rev-vdW-DF2//r2SCAN+rVV10 run on pyridine adsorbed on amorphous SiO2 with 4.1 OH per nm², molecularly adsorbed at 0.69 per nm² (remark: the same calculation in r2SCAN+rVV10 missed its lab check; one small patch, and a learned potential made the glass; the surface is metastable, as it has a lower form) finished: ΔE_ads (negative means binding) = -1.15 eV